Calculated properties

When Ba2Sr2As2O (I4/mmm) is calculated with r2SCAN+rVV10 and r2SCAN, the mean energy of the longitudinal polar phonons is 24 meV.
We ran r2SCAN+rVV10 and r2SCAN on ordered W0.5Mo0.5Te0.5Se1.5 (No. 187) and found that its mean energy of the longitudinal polar phonons is 32 meV.
When cubic SrSnO3 is calculated with r2SCAN, the mean energy of the longitudinal polar phonons is 50 meV.
We ran r2SCAN on SrAg2GeS4 (No. 23) and found that its mean energy of the longitudinal polar phonons is 23 meV.
When chalcopyrite CuBSe2 (No. 122) is calculated with r2SCAN, the mean energy of the longitudinal polar phonons is 49 meV.
We ran r2SCAN on PbFCl-type ZrOS and found that its mean energy of the longitudinal polar phonons is 56 meV.
We ran r2SCAN on Ba3MgNb2O9 (P-3m1) and found that its mean energy of the longitudinal polar phonons is 71 meV.
We ran r2SCAN+rVV10 and r2SCAN on Mo3Se4S2 (No. 156) and found that its mean energy of the longitudinal polar phonons is 37 meV.
When SrBi2Te4 (No. 166) is calculated with r2SCAN+rVV10 and r2SCAN, the mean energy of the longitudinal polar phonons is 15 meV.
When Mg2Ga2Se2S3 (No. 164) is calculated with r2SCAN+rVV10 and r2SCAN, the mean energy of the longitudinal polar phonons is 38 meV.
We ran r2SCAN+rVV10 and r2SCAN on Sr3GeO (No. 74) and found that its mean energy of the longitudinal polar phonons is 24 meV.
We ran r2SCAN+rVV10 and r2SCAN on ordered MgTe0.5Se0.5 (No. 156) and found that its mean energy of the longitudinal polar phonons is 39 meV.
We ran r2SCAN+rVV10 and r2SCAN on Bi4Te5S (Cm) and found that its mean energy of the longitudinal polar phonons is 15 meV.
We ran r2SCAN+rVV10 and r2SCAN on PdSiS3 (No. 12) and found that its mean energy of the longitudinal polar phonons is 57 meV.
We ran r2SCAN+rVV10 and r2SCAN on ordered SnSe0.5S0.5 (No. 11) and found that its mean energy of the longitudinal polar phonons is 26 meV.
When SrCaZnN2 (I4mm) is calculated with r2SCAN, the mean energy of the longitudinal polar phonons is 46 meV.